DFT results

Calculations on the gas-phase reaction AlEt3(NMe3) → AlEt3 + NMe3 with PBE0-D3(BJ) (remark: this method missed its lab check) yield a bond strength as the dissociation enthalpy at T = 298 K of 110.8 kJ/mol and a reaction entropy at 298 K and 1 bar of 185 J/(mol K).
Calculations on the gas-phase reaction SeH(SMe) → SeH + SMe with CCSD(T)//PBE0-D3(BJ) (remark: not checked against measurements) yield a bond strength as the dissociation enthalpy at T = 298 K of 226.5 kJ/mol.
Calculations on the gas-phase reaction SeHPh → SeH + Ph with ωB97M(2)//PBE0-D3(BJ) (remark: not checked against measurements) yield a bond strength as the dissociation enthalpy at T = 298 K of 319.9 kJ/mol.
With PBE0-D3(BJ), we obtain for the gas-phase reaction NHF2 → NF2 + H (remark: not checked against measurements) a bond strength as the dissociation enthalpy at T = 298 K of 290.3 kJ/mol and a reaction entropy at 298 K and 1 bar of 112 J/(mol K).